Simulation summary

non-crystalline InGaZnO4 formed by cooling at 270 kelvin per picosecond, Zn atom (bonded to 5 O; to 4 O without the defect; 3.49 Å from the defect) at an O vacancy holding one H (charge -1; as H on metal; the missing O was bonded to 1 In and 2 Ga; nearest metals Ga at 1.7 Å, Ga at 1.8 Å, In at 2.5 Å, Ga at 3.4 Å and Zn at 3.4 Å) / HSE06 on r2SCAN geometries (remark: such values missed their lab check; a learned potential made the glass; metals trap two of the electrons, and in HSE06 such forms are almost never as stable as charge +1; includes a lasting rearrangement of the glass) / zinc-67 quadrupolar coupling C_Q: 20.5 MHz